Simulation summary

1. Sr4MoO6 (R-3c), compare: mixture: DFT-PBEsol PBEsol band gap 0.00 eV
2. Mg3PdCu (Cmcm), compare: mixture: DFT-PBEsol PBEsol band gap 0.00 eV
3. Ta (Im-3m), compare: structure: DFT-PBEsol PBEsol band gap 0.00 eV; vs lab value: band gap = 0 eV (a metal, no gap)
4. ScMnSi2 (Pbam), compare: mixture: DFT-PBEsol PBEsol band gap 0.00 eV
5. La31Bi (Pm-3m), compare: elements: DFT-PBEsol PBEsol band gap 0.00 eV
6. Ti11B24As (R-3m), compare: mixture: DFT-PBEsol PBEsol band gap 0.00 eV
7. Ru15InB24 (P3m1), compare: mixture: DFT-PBEsol PBEsol band gap 0.00 eV